Simulation summary

- rhombohedral RbCrSe2 [R3m], (11-20) surface, slab thickness = 5.7 Å: r2SCAN (remark: doubtful: the cell's symmetry or starting geometry may have kept it from a lower structure) calculated band gap 0.3 eV
- rhombohedral ordered Cd0.8Zn0.2S0.8Se0.2 [R3m]: r2SCAN+D4 calculated band gap 1.6 eV
- GaF3, (10-10) film, about 7 Å thick, with Cl for the outermost F: HSE06 calculated band gap 5.8 eV
- orthorhombic SrMg2In6 [Immm], (100) surface, slab thickness = 6.7 Å: WC calculated band gap 0.0 eV
- hexagonal WNi3 [P63/mmc]: PBEsol+DMFT calculated band gap 0.0 eV
- ScZnIn2 [Cmcm], (001) surface, 9.9 Å film: PBEsol calculated band gap 0.0 eV
- Fe2AgS3, (001) thin film, around 11 angstroms thick, outermost sulfur swapped out for selenium: vdW-DF-cx (remark: doubtful) calculated band gap 0.0 eV
- V3W [Fm-3m]: HSE06 calculated band gap 0.0 eV